Calculated properties

Within DFT-PBEsol, an As dopant on a S site (site 1 of 2) in ordered Hg<sub>0.5</sub>Zn<sub>0.5</sub>S (space group Pna2<sub>1</sub>, no. 33) (1-in-16 replacement) is found to have a substitution energy of 2.02 eV.
Within DFT-HSE06, a Pb dopant on an As site in BaRh<sub>2</sub>GaAs (space group I4mm, no. 107) (1-in-5 replacement) (remark: doubtful: it includes the strain energy of another functional's geometry) is found to have a substitution energy of 1.73 eV.